Relaxed structures from a DFT study of Ti(OiPr)4 adsorbed on hydroxylated β-Ga2O3(010), with 5.8 terminal OH and 5.8 bridging OH per nm²

They can include metastable forms and reference structures, such as a clean host or a free molecule. Learned potentials proposed many of the starting structures, and made any amorphous part.

A slab (C12Ga72H76O136Ti), relaxed in r2SCAN+rVV10 with the first 96 atoms held:
297
Lattice="14.7104 0 0 -4.4115 14.0154 0 0 0 36" pbc="T T F"
H 5.008 3.412 5
H 8.441 8.084 5
H -2.836 12.756 5
H 7.893 0.431 5.139
H 9.498 3.09 5.079
H 11.326 5.103 5.139
H -1.779 7.761 5.079
H 0.048 9.774 5.139
H 1.654 12.433 5.079
H 12.635 1.206 5.336
H 1.358 5.877 5.336
H 4.791 10.549 5.336
O 10.323 3.502 5.364
O -0.954 8.173 5.364
O 2.478 12.845 5.364
O 8.291 1.228 5.535
O 11.724 5.899 5.535
O 0.447 10.571 5.535
O 13.489 1.048 5.75
O 2.212 5.719 5.75
O 5.645 10.391 5.75
O 5.102 3.71 5.909
O 8.535 8.382 5.909
O -2.743 13.053 5.909
H 9.914 0.889 6.333
H -1.364 5.561 6.333
H 2.069 10.233 6.333
H 1.033 0.65 6.401
H 2.525 4.18 6.381
H 4.466 5.321 6.401
H 5.958 8.852 6.381
H 7.899 9.993 6.401
H 9.391 13.524 6.381
H 6.854 3.917 6.567
H 10.287 8.589 6.567
H -0.99 13.261 6.567
Ga 7.335 1.66 7.008
Ga 10.814 2.934 6.998
Ga 10.768 6.331 7.008
Ga -0.463 7.606 6.998
Ga -0.509 11.003 7.008
Ga 2.97 12.278 6.998
O 10.57 1.066 7.053
O 0.916 1.293 7.136
O 2.615 3.455 7.065
O -0.707 5.738 7.053
O 4.349 5.965 7.136
O 6.048 8.127 7.065
O 2.726 10.41 7.053
O 7.782 10.637 7.136
O 9.481 12.798 7.065
O 5.57 1.182 7.155
Ga 13.85 2.091 7.242
O 7.525 3.516 7.152
O 12.559 3.455 7.205
O 9.003 5.854 7.155
Ga 2.572 6.763 7.242
O 1.282 8.126 7.205
O 10.958 8.188 7.152
O -2.274 10.526 7.155
Ga 6.005 11.435 7.242
O 4.715 12.798 7.205
O -0.319 12.86 7.152
Ga 4.351 2.613 7.259
Ga 7.784 7.285 7.259
Ga -3.493 11.957 7.259
Ga 8.394 4.597 8.533
Ga -2.884 9.269 8.533
Ga 0.549 13.941 8.533
Ga 9.758 0.061 8.556
Ga 1.77 0.637 8.643
O 8.154 1.129 8.585
O 3.483 1.302 8.596
O -0.02 3.383 8.602
O 9.978 3.512 8.553
Ga 1.696 4.046 8.585
Ga 13.19 4.732 8.556
Ga 5.202 5.309 8.643
O 11.587 5.801 8.585
O 6.916 5.973 8.596
O 3.413 8.055 8.602
O -1.3 8.184 8.553
Ga 5.129 8.718 8.585
Ga 1.913 9.404 8.556
Ga 8.636 9.98 8.643
O 0.309 10.472 8.585
O 10.349 10.645 8.596
O 6.846 12.727 8.602
O 2.133 12.855 8.553
Ga 8.562 13.39 8.585
O 13.198 1.173 8.746
O 1.921 5.845 8.746
O 5.354 10.517 8.746
O 4.974 3.508 8.767
O 8.407 8.18 8.767
O -2.871 12.852 8.767
O 10.549 1.044 10.037
O 7.61 3.641 10.043
O -0.727 5.718 10.038
O 11.048 8.318 10.047
O -0.23 12.988 10.047
O 5.621 1.149 10.128
Ga 7.352 1.832 10.07
Ga 10.794 2.858 10.067
O 12.536 3.525 10.139
O 9.052 5.822 10.125
Ga 10.783 6.51 10.062
Ga -0.478 7.535 10.071
O 1.259 8.201 10.146
O 2.701 10.383 10.058
O -2.218 10.493 10.132
Ga -0.484 11.178 10.072
Ga 2.947 12.196 10.068
O 4.691 12.866 10.14
O 0.939 1.195 10.187
Ga 14.003 2.178 10.211
Ga 4.149 2.495 10.215
O 2.502 3.478 10.155
O 4.369 5.878 10.182
Ga 2.717 6.857 10.213
Ga 7.582 7.166 10.216
O 5.939 8.156 10.159
O 7.806 10.541 10.188
Ga 6.154 11.517 10.213
Ga -3.69 11.838 10.218
O 9.371 12.819 10.156
Ga 9.803 0.138 11.558
O 8.157 1.13 11.574
O 3.446 1.223 11.649
O -0.003 3.464 11.645
O 9.995 3.549 11.577
Ga 8.348 4.545 11.555
Ga -1.469 4.815 11.559
O 11.592 5.809 11.561
O -1.274 8.204 11.596
Ga 11.802 9.221 11.557
Ga 1.971 9.493 11.619
O 0.317 10.475 11.573
O 2.155 12.88 11.584
Ga 0.514 13.895 11.56
Ga 1.718 0.534 11.73
O 13.275 1.272 11.746
O 4.877 3.403 11.731
Ga 1.741 4.138 11.71
Ga 5.141 5.211 11.724
O 6.878 5.89 11.651
O 1.994 5.953 11.748
O 3.433 8.14 11.652
O 8.324 8.065 11.734
Ga 5.176 8.804 11.719
Ga 8.589 9.876 11.726
O 10.323 10.564 11.658
O -2.959 12.738 11.739
O 6.865 12.807 11.651
Ga 8.613 13.472 11.713
O 5.424 10.622 11.757
O 10.594 1.166 12.995
O 7.552 3.507 12.998
O -0.696 5.816 13.032
O 10.974 8.202 12.991
O -0.301 12.87 12.991
O 5.606 1.06 13.149
Ga 7.328 1.7 13.098
Ga 10.796 2.972 13.121
O 9.039 5.713 13.147
Ga 10.746 6.398 13.065
Ga -0.447 7.615 13.13
O 2.708 10.485 13.103
Ga -0.492 11.06 13.096
Ga 2.956 12.283 13.122
Ga -0.669 2.272 13.228
Ga 4.127 2.421 13.245
O 12.52 3.619 13.163
O 4.373 5.891 13.249
Ga 2.768 6.971 13.232
Ga 7.568 7.081 13.247
O 1.251 8.3 13.204
O -2.212 10.382 13.176
O 7.808 10.562 13.248
Ga 6.203 11.638 13.229
O 4.68 12.963 13.183
O 0.932 1.202 13.254
O 2.535 3.499 13.258
O 5.996 8.176 13.261
Ga -3.702 11.763 13.255
O 9.411 12.84 13.263
Ga 9.956 0.283 14.521
Ga 8.18 4.395 14.507
Ga -1.385 4.887 14.517
Ga 11.619 9.073 14.503
Ga 0.308 13.748 14.519
O 8.201 1.09 14.628
O 3.521 1.167 14.628
O 5.003 3.49 14.638
O -0.053 3.551 14.567
O 11.573 5.748 14.578
O 6.968 5.825 14.633
O 3.426 8.239 14.557
O 8.448 8.16 14.644
O 0.353 10.473 14.632
O 10.408 10.506 14.634
O -2.824 12.836 14.65
O 6.822 12.925 14.582
O 2.072 13.02 14.615
O 9.914 3.58 14.655
O 1.942 5.95 14.727
O -1.371 8.204 14.66
Ga 2.073 9.556 14.723
Ga 1.766 0.678 14.827
O 13.228 1.272 14.767
Ga 1.684 4.085 14.799
Ga 5.201 5.342 14.811
Ga 5.156 8.729 14.815
Ga 8.651 10.014 14.804
O 5.45 10.612 14.786
Ga 8.574 13.416 14.813
H 5.661 3.07 15.222
H 9.114 7.75 15.227
H 8.066 1.755 15.346
H 10.033 2.837 15.329
H 11.456 6.376 15.326
H -1.341 7.492 15.344
H 0.137 11.149 15.323
H -2.207 12.408 15.268
H 2.271 12.366 15.327
H 13.914 1.44 15.464
H 2.567 6.146 15.461
H 6.162 10.753 15.473
H 3.948 11.038 15.577
O 3.002 10.938 15.819
O 10.443 1.403 15.939
O 7.451 3.297 15.872
O 10.886 7.994 15.874
O -0.397 12.676 15.892
H 11.398 1.406 16.075
O -1.098 5.815 16.081
H 0.49 7.588 16.134
O 0.788 1.11 16.283
O 4.278 5.768 16.302
O 7.685 10.458 16.271
O 2.156 3.534 16.446
O 9.075 12.825 16.436
H -0.298 5.553 16.546
O 5.637 8.188 16.465
O 1.68 9.144 16.634
H 4.743 12.815 16.574
H 1.178 1.91 16.68
H 2.986 3.936 16.732
H 4.681 6.571 16.681
H 6.481 8.572 16.731
H 8.09 11.258 16.658
H 0.12 12.526 16.703
H 9.893 13.243 16.731
H 7.562 3.59 16.78
H 11.048 8.275 16.778
C 0.777 8.108 17.048
H -0.901 9.472 17.057
H 7.176 0.046 17.362
H 2.399 6.755 17.544
H 8.645 1.02 17.606
C -0.46 8.706 17.698
C 4.569 12.907 17.666
Ti 2.543 10.589 17.777
C 8.115 0.118 17.917
H -1.196 7.919 17.88
C 1.452 7.099 17.962
H 6.491 13.838 17.978
H 0.806 6.228 18.107
O 1.07 11.64 18.108
O 3.9 11.758 18.111
H 6.487 12.078 18.188
H -1.373 12.628 18.347
C 5.918 12.992 18.358
H -0.2 9.168 18.653
H 1.642 7.532 18.942
H 5.541 9.54 18.902
H 0.889 13.493 18.947
H 7.884 0.187 18.983
O 2.878 9.51 19.163
C 0.617 12.456 19.193
C -0.897 12.348 19.287
H 5.771 13.114 19.434
H 3.898 7.778 19.471
H -1.184 11.324 19.533
C 3.807 8.771 19.934
C 5.167 9.448 19.922
H -1.272 13.011 20.069
H 5.097 10.448 20.352
H 2.38 12.139 20.403
H 5.878 8.86 20.506
C 1.295 12.066 20.493
H 1.042 11.036 20.755
H 2.261 8.158 21.315
C 3.249 8.619 21.339
H 0.963 12.723 21.299
H 3.163 9.599 21.815
H 3.909 7.995 21.945

A slab (C12Ga72H76O136Ti), relaxed in r2SCAN+rVV10 with the first 96 atoms held:
297
Lattice="14.7104 0 0 -4.4115 14.0154 0 0 0 36" pbc="T T F"
H 5.008 3.412 5
H 8.441 8.084 5
H -2.836 12.756 5
H 7.893 0.431 5.139
H 9.498 3.09 5.079
H 11.326 5.103 5.139
H -1.779 7.761 5.079
H 0.048 9.774 5.139
H 1.654 12.433 5.079
H 12.635 1.206 5.336
H 1.358 5.877 5.336
H 4.791 10.549 5.336
O 10.323 3.502 5.364
O -0.954 8.173 5.364
O 2.478 12.845 5.364
O 8.291 1.228 5.535
O 11.724 5.899 5.535
O 0.447 10.571 5.535
O 13.489 1.048 5.75
O 2.212 5.719 5.75
O 5.645 10.391 5.75
O 5.102 3.71 5.909
O 8.535 8.382 5.909
O -2.743 13.053 5.909
H 9.914 0.889 6.333
H -1.364 5.561 6.333
H 2.069 10.233 6.333
H 1.033 0.65 6.401
H 2.525 4.18 6.381
H 4.466 5.321 6.401
H 5.958 8.852 6.381
H 7.899 9.993 6.401
H 9.391 13.524 6.381
H 6.854 3.917 6.567
H 10.287 8.589 6.567
H -0.99 13.261 6.567
Ga 7.335 1.66 7.008
Ga 10.814 2.934 6.998
Ga 10.768 6.331 7.008
Ga -0.463 7.606 6.998
Ga -0.509 11.003 7.008
Ga 2.97 12.278 6.998
O 10.57 1.066 7.053
O 0.916 1.293 7.136
O 2.615 3.455 7.065
O -0.707 5.738 7.053
O 4.349 5.965 7.136
O 6.048 8.127 7.065
O 2.726 10.41 7.053
O 7.782 10.637 7.136
O 9.481 12.798 7.065
O 5.57 1.182 7.155
Ga 13.85 2.091 7.242
O 7.525 3.516 7.152
O 12.559 3.455 7.205
O 9.003 5.854 7.155
Ga 2.572 6.763 7.242
O 1.282 8.126 7.205
O 10.958 8.188 7.152
O -2.274 10.526 7.155
Ga 6.005 11.435 7.242
O 4.715 12.798 7.205
O -0.319 12.86 7.152
Ga 4.351 2.613 7.259
Ga 7.784 7.285 7.259
Ga -3.493 11.957 7.259
Ga 8.394 4.597 8.533
Ga -2.884 9.269 8.533
Ga 0.549 13.941 8.533
Ga 9.758 0.061 8.556
Ga 1.77 0.637 8.643
O 8.154 1.129 8.585
O 3.483 1.302 8.596
O -0.02 3.383 8.602
O 9.978 3.512 8.553
Ga 1.696 4.046 8.585
Ga 13.19 4.732 8.556
Ga 5.202 5.309 8.643
O 11.587 5.801 8.585
O 6.916 5.973 8.596
O 3.413 8.055 8.602
O -1.3 8.184 8.553
Ga 5.129 8.718 8.585
Ga 1.913 9.404 8.556
Ga 8.636 9.98 8.643
O 0.309 10.472 8.585
O 10.349 10.645 8.596
O 6.846 12.727 8.602
O 2.133 12.855 8.553
Ga 8.562 13.39 8.585
O 13.198 1.173 8.746
O 1.921 5.845 8.746
O 5.354 10.517 8.746
O 4.974 3.508 8.767
O 8.407 8.18 8.767
O -2.871 12.852 8.767
O 10.55 1.048 10.038
O 7.615 3.647 10.047
O 11.045 8.317 10.043
O 2.701 10.388 10.041
O -0.232 12.982 10.045
O 5.62 1.146 10.127
Ga 7.349 1.839 10.062
Ga 10.801 2.864 10.07
O 12.54 3.528 10.144
O -0.73 5.71 10.058
O 9.06 5.823 10.132
Ga 10.794 6.508 10.072
Ga -0.489 7.523 10.071
O 1.256 8.195 10.143
O -2.226 10.496 10.126
Ga -0.494 11.174 10.069
Ga 2.948 12.204 10.071
O 4.689 12.872 10.137
O 0.939 1.208 10.183
Ga 13.995 2.184 10.214
Ga 4.151 2.49 10.215
O 2.51 3.483 10.158
O 4.373 5.87 10.186
Ga 2.72 6.846 10.213
Ga 7.587 7.166 10.218
O 5.935 8.146 10.157
O 7.8 10.54 10.184
Ga 6.155 11.523 10.209
Ga -3.698 11.841 10.215
O 9.366 12.824 10.156
Ga 9.806 0.147 11.559
O 8.157 1.139 11.562
O 10.006 3.537 11.594
Ga 8.372 4.549 11.557
Ga -1.46 4.816 11.62
O 11.601 5.803 11.568
O -1.284 8.21 11.585
Ga 11.785 9.227 11.556
Ga 1.956 9.484 11.562
O 0.308 10.472 11.574
O 10.302 10.571 11.644
O 6.86 12.811 11.644
O 2.153 12.884 11.59
Ga 0.508 13.882 11.558
Ga 1.704 0.545 11.73
O 3.448 1.214 11.654
O 13.274 1.282 11.749
O 4.899 3.384 11.733
O 0.007 3.466 11.656
Ga 1.748 4.13 11.717
Ga 5.164 5.196 11.714
O 6.895 5.89 11.658
O 3.427 8.138 11.654
O 8.307 8.072 11.739
Ga 5.178 8.802 11.714
Ga 8.575 9.882 11.729
O 5.42 10.62 11.742
O -2.974 12.752 11.733
Ga 8.604 13.484 11.71
O 1.997 5.947 11.755
O 10.581 1.154 13.027
O 7.549 3.527 12.996
O 10.958 8.193 12.972
O 2.738 10.499 13.019
O -0.291 12.85 13.001
Ga 7.321 1.723 13.072
Ga 10.843 2.952 13.127
O -0.707 5.819 13.091
Ga 10.796 6.38 13.093
Ga -0.492 7.619 13.132
O -2.262 10.405 13.133
Ga -0.542 11.046 13.087
Ga 2.959 12.303 13.135
O 5.615 1.03 13.16
Ga -0.672 2.308 13.239
Ga 4.138 2.397 13.245
O 12.54 3.632 13.19
O 9.074 5.714 13.178
O 4.386 5.885 13.231
Ga 2.778 6.958 13.226
O 1.238 8.279 13.196
O 7.788 10.559 13.249
Ga 6.189 11.627 13.224
Ga 10.98 11.764 13.241
O 4.673 12.974 13.16
O 0.936 1.223 13.258
O 2.566 3.491 13.256
Ga 7.577 7.1 13.257
O 5.969 8.17 13.268
O 9.395 12.849 13.261
Ga 9.902 0.235 14.52
Ga 8.204 4.405 14.501
Ga 11.54 9.066 14.509
Ga 2.075 9.599 14.525
Ga 0.337 13.727 14.514
O 3.535 1.145 14.634
O 8.141 1.069 14.594
O 5.015 3.478 14.646
O -0.011 3.578 14.583
O 6.988 5.835 14.632
O 11.666 5.798 14.624
O 3.38 8.242 14.584
O -1.405 8.356 14.606
O 0.32 10.426 14.609
O 10.366 10.513 14.627
O -2.841 12.825 14.634
O 6.807 12.905 14.574
O 13.213 1.288 14.735
O 9.921 3.541 14.66
Ga -1.299 4.95 14.737
O 8.417 8.178 14.657
O 5.358 10.631 14.738
O 2.075 12.892 14.681
Ga 1.769 0.661 14.815
Ga 1.735 4.035 14.817
Ga 5.236 5.332 14.777
O 2.07 5.908 14.781
Ga 5.123 8.764 14.808
Ga 8.605 10.032 14.829
Ga 8.547 13.435 14.802
H 5.698 3.076 15.215
H 9.079 7.768 15.249
H -2.206 12.397 15.235
H 8.031 1.713 15.331
H 9.965 2.82 15.34
H 11.414 6.472 15.308
H 0.198 11.086 15.333
H -1.156 7.768 15.354
H 2.16 12.162 15.359
H 13.849 1.473 15.464
H 2.801 6.037 15.456
H 0.619 6.377 15.534
H 6.009 10.821 15.458
O -0.329 6.323 15.783
O 10.789 7.965 15.835
O 7.458 3.323 15.867
O -0.398 12.643 15.881
O 2.437 10.63 16.03
O 10.22 1.21 16.058
H 11.792 3.072 16.165
O 4.29 5.794 16.247
O 0.831 1.076 16.302
O 7.64 10.471 16.29
H 3.302 10.479 16.422
O 9.028 12.887 16.448
H 11.045 0.986 16.499
O 2.229 3.471 16.456
O 5.576 8.22 16.466
H 4.689 6.606 16.617
H 11.327 7.866 16.647
H 1.238 1.873 16.689
H 3.123 3.762 16.674
O 12.991 4.613 16.693
H 8.035 11.27 16.684
H 9.851 13.305 16.731
H 7.611 3.606 16.773
H 6.41 8.613 16.753
H -0.23 12.907 16.789
H 10.39 4.934 17.044
C 12.07 3.58 17.09
H 2.321 7.376 17.189
H -2.587 10.116 17.193
H -0.844 9.757 17.294
H 13.648 2.168 17.541
C 10.829 4.193 17.716
Ti -0.899 6.089 17.766
O -2.097 7.497 17.768
H 10.09 3.412 17.912
C -1.761 9.879 17.874
C 12.743 2.569 18.001
H 12.064 1.739 18.212
O 0.637 6.88 18.234
C 1.979 7.32 18.233
H 1.43 9.412 18.283
H 2.746 5.328 18.543
H -1.637 10.73 18.547
H 11.082 4.681 18.66
C -2.07 8.616 18.665
H 10.5 8.876 18.673
C 2.043 8.708 18.846
H 3.073 9.071 18.835
H 13.011 3.036 18.946
H 3.888 6.618 18.947
C 2.839 6.32 18.986
O -1.172 5.284 19.374
H -1.266 8.449 19.392
C 11.307 8.69 19.386
H 11.105 7.752 19.905
H 1.696 8.674 19.881
H 0.955 3.854 19.97
H 2.526 6.275 20.032
H 11.31 9.501 20.117
C -0.515 5.292 20.625
H 0.187 6.14 20.626
C 0.273 4.006 20.809
H -0.4 3.148 20.869
H 12.623 6.434 21.569
H 0.858 4.047 21.73
H 12.439 4.678 21.713
C -1.549 5.497 21.721
H -1.07 5.528 22.701

A slab (C12Ga72H76O136Ti), relaxed in r2SCAN+rVV10 with the first 96 atoms held:
297
Lattice="14.7104 0 0 -4.4115 14.0154 0 0 0 36" pbc="T T F"
H 5.008 3.412 5
H 8.441 8.084 5
H -2.836 12.756 5
H 7.893 0.431 5.139
H 9.498 3.09 5.079
H 11.326 5.103 5.139
H -1.779 7.761 5.079
H 0.048 9.774 5.139
H 1.654 12.433 5.079
H 12.635 1.206 5.336
H 1.358 5.877 5.336
H 4.791 10.549 5.336
O 10.323 3.502 5.364
O -0.954 8.173 5.364
O 2.478 12.845 5.364
O 8.291 1.228 5.535
O 11.724 5.899 5.535
O 0.447 10.571 5.535
O 13.489 1.048 5.75
O 2.212 5.719 5.75
O 5.645 10.391 5.75
O 5.102 3.71 5.909
O 8.535 8.382 5.909
O -2.743 13.053 5.909
H 9.914 0.889 6.333
H -1.364 5.561 6.333
H 2.069 10.233 6.333
H 1.033 0.65 6.401
H 2.525 4.18 6.381
H 4.466 5.321 6.401
H 5.958 8.852 6.381
H 7.899 9.993 6.401
H 9.391 13.524 6.381
H 6.854 3.917 6.567
H 10.287 8.589 6.567
H -0.99 13.261 6.567
Ga 7.335 1.66 7.008
Ga 10.814 2.934 6.998
Ga 10.768 6.331 7.008
Ga -0.463 7.606 6.998
Ga -0.509 11.003 7.008
Ga 2.97 12.278 6.998
O 10.57 1.066 7.053
O 0.916 1.293 7.136
O 2.615 3.455 7.065
O -0.707 5.738 7.053
O 4.349 5.965 7.136
O 6.048 8.127 7.065
O 2.726 10.41 7.053
O 7.782 10.637 7.136
O 9.481 12.798 7.065
O 5.57 1.182 7.155
Ga 13.85 2.091 7.242
O 7.525 3.516 7.152
O 12.559 3.455 7.205
O 9.003 5.854 7.155
Ga 2.572 6.763 7.242
O 1.282 8.126 7.205
O 10.958 8.188 7.152
O -2.274 10.526 7.155
Ga 6.005 11.435 7.242
O 4.715 12.798 7.205
O -0.319 12.86 7.152
Ga 4.351 2.613 7.259
Ga 7.784 7.285 7.259
Ga -3.493 11.957 7.259
Ga 8.394 4.597 8.533
Ga -2.884 9.269 8.533
Ga 0.549 13.941 8.533
Ga 9.758 0.061 8.556
Ga 1.77 0.637 8.643
O 8.154 1.129 8.585
O 3.483 1.302 8.596
O -0.02 3.383 8.602
O 9.978 3.512 8.553
Ga 1.696 4.046 8.585
Ga 13.19 4.732 8.556
Ga 5.202 5.309 8.643
O 11.587 5.801 8.585
O 6.916 5.973 8.596
O 3.413 8.055 8.602
O -1.3 8.184 8.553
Ga 5.129 8.718 8.585
Ga 1.913 9.404 8.556
Ga 8.636 9.98 8.643
O 0.309 10.472 8.585
O 10.349 10.645 8.596
O 6.846 12.727 8.602
O 2.133 12.855 8.553
Ga 8.562 13.39 8.585
O 13.198 1.173 8.746
O 1.921 5.845 8.746
O 5.354 10.517 8.746
O 4.974 3.508 8.767
O 8.407 8.18 8.767
O -2.871 12.852 8.767
O 10.551 1.046 10.038
O 7.614 3.647 10.046
O 11.044 8.318 10.044
O 2.7 10.388 10.042
O -0.23 12.981 10.045
O 5.621 1.146 10.128
Ga 7.349 1.839 10.062
Ga 10.799 2.862 10.07
O 12.538 3.527 10.145
O -0.73 5.708 10.054
O 9.058 5.822 10.131
Ga 10.791 6.509 10.07
Ga -0.488 7.522 10.069
O 1.256 8.194 10.143
O -2.226 10.496 10.125
Ga -0.492 11.172 10.07
Ga 2.948 12.203 10.07
O 4.69 12.87 10.135
O 0.94 1.209 10.184
Ga 13.995 2.182 10.215
Ga 4.152 2.491 10.216
O 2.511 3.483 10.155
O 4.372 5.867 10.189
Ga 2.72 6.847 10.217
Ga 7.585 7.165 10.217
O 5.935 8.145 10.157
O 7.801 10.538 10.185
Ga 6.156 11.522 10.207
Ga -3.696 11.842 10.215
O 9.367 12.824 10.155
Ga 9.807 0.142 11.558
O 8.16 1.139 11.56
O 10.002 3.532 11.594
Ga 8.368 4.548 11.556
Ga -1.465 4.816 11.612
O 11.592 5.801 11.567
O -1.284 8.209 11.58
Ga 11.787 9.226 11.558
Ga 1.957 9.481 11.565
O 0.309 10.472 11.576
O 10.303 10.57 11.642
O 6.864 12.807 11.642
O 2.156 12.885 11.591
Ga 0.509 13.882 11.556
Ga 1.706 0.548 11.733
O 3.451 1.215 11.653
O 4.904 3.385 11.735
O 0.003 3.465 11.657
Ga 1.742 4.134 11.708
Ga 5.158 5.199 11.723
O 6.891 5.889 11.66
O 3.427 8.136 11.655
O 8.309 8.066 11.74
Ga 5.175 8.8 11.713
Ga 8.578 9.877 11.728
O 5.422 10.617 11.739
O -2.973 12.755 11.731
Ga 8.607 13.483 11.709
O 13.276 1.282 11.753
O 1.994 5.95 11.76
O 10.585 1.148 13.027
O 7.541 3.525 12.995
O 10.955 8.194 12.98
O 2.737 10.494 13.024
O -0.284 12.855 13
Ga 7.327 1.719 13.07
Ga 10.84 2.946 13.125
O -0.717 5.816 13.074
Ga 10.787 6.381 13.092
Ga -0.492 7.615 13.127
O -2.261 10.407 13.124
Ga -0.543 11.052 13.087
Ga 2.965 12.295 13.132
O 5.618 1.037 13.166
Ga -0.672 2.309 13.245
Ga 4.139 2.405 13.244
O 2.567 3.496 13.237
O 12.535 3.632 13.197
O 9.067 5.707 13.175
O 4.381 5.884 13.243
Ga 2.771 6.952 13.242
O 1.238 8.276 13.2
Ga 6.195 11.622 13.217
Ga 10.982 11.759 13.236
O 4.678 12.973 13.152
O 0.939 1.226 13.264
Ga 7.57 7.093 13.255
O 5.97 8.17 13.267
O 7.792 10.546 13.251
O 9.398 12.842 13.258
Ga 9.906 0.223 14.517
Ga 8.198 4.404 14.496
Ga 11.551 9.064 14.513
Ga 2.07 9.594 14.533
Ga 0.35 13.736 14.509
O 3.536 1.149 14.629
O 8.15 1.066 14.59
O -0.021 3.585 14.595
O 6.981 5.833 14.636
O 11.645 5.817 14.631
O 3.38 8.241 14.584
O 8.447 8.168 14.647
O -1.394 8.37 14.59
O 0.319 10.444 14.611
O 10.372 10.509 14.627
O -2.822 12.819 14.618
O 6.812 12.895 14.568
O 13.216 1.28 14.736
O 4.994 3.489 14.682
O 9.916 3.534 14.655
Ga -1.323 4.954 14.72
O 5.348 10.639 14.724
O 2.09 12.89 14.678
Ga 1.773 0.656 14.82
Ga 1.733 4.026 14.801
Ga 5.219 5.353 14.806
O 2.062 5.892 14.81
Ga 5.121 8.77 14.804
Ga 8.614 10.026 14.83
Ga 8.55 13.427 14.8
H 5.735 3.105 15.194
H 8.035 1.699 15.333
H 9.963 2.823 15.341
H 11.432 6.511 15.318
H 9.027 7.732 15.294
H -1.152 7.751 15.325
H 0.21 11.105 15.335
H -2.245 12.376 15.261
H 5.988 10.834 15.448
H 2.167 12.165 15.359
H 13.86 1.45 15.462
H 2.772 6.04 15.502
H 0.574 6.338 15.548
O -0.388 6.341 15.739
O 7.45 3.314 15.858
O 10.881 7.976 15.904
O -0.363 12.685 15.903
O 2.421 10.609 16.049
O 10.221 1.174 16.068
H 11.876 2.969 16.162
O 0.805 1.018 16.306
H 3.286 3.213 16.323
O 2.326 3.296 16.339
O 4.296 5.851 16.275
O 7.644 10.457 16.29
O 9.024 12.877 16.447
H 11.029 0.919 16.522
O 5.618 8.254 16.455
H 3.27 10.431 16.464
H 4.699 6.666 16.631
H -2.218 10.205 16.597
H 1.214 1.825 16.672
O 12.947 4.602 16.686
H 11.433 8.021 16.704
H 6.422 8.708 16.739
H 8.041 11.252 16.689
H 9.843 13.304 16.733
H 7.539 3.63 16.761
H -0.121 12.947 16.795
H 10.355 4.822 16.948
C 12.074 3.529 17.08
H -0.085 9.084 17.068
H 13.688 2.194 17.625
C 10.76 4.064 17.623
C -1.859 10.158 17.628
H 10.04 3.247 17.709
O -1.552 7.78 17.696
Ti -0.902 6.032 17.764
C -0.869 9.024 17.838
H -1.392 11.119 17.846
C 12.771 2.599 18.057
H 2.703 5.135 18.082
O 0.844 5.929 18.107
H 12.118 1.762 18.317
H -2.725 10.032 18.284
H 10.902 4.509 18.606
H 1.125 3.366 18.743
C 1.933 5.357 18.827
H 13.022 3.131 18.976
C -0.216 9.122 19.207
O -1.655 5.561 19.33
H 2.745 7.299 19.304
H 0.384 10.032 19.275
H 10.629 6.644 19.421
H 0.44 8.268 19.378
C 1.492 4.068 19.493
C 2.466 6.377 19.816
H 2.335 3.605 20.01
H -0.976 9.146 19.992
H 0.699 4.263 20.217
H 11.766 7.779 20.151
H 3.352 5.982 20.317
C 11.253 6.827 20.297
C 12.269 5.71 20.486
H 11.734 4.761 20.646
H 1.714 6.606 20.576
H 10.608 6.905 21.174
H -0.979 6.892 21.533
C -1.535 5.963 21.681
H -0.822 5.148 21.805
H 12.587 6.052 22.596
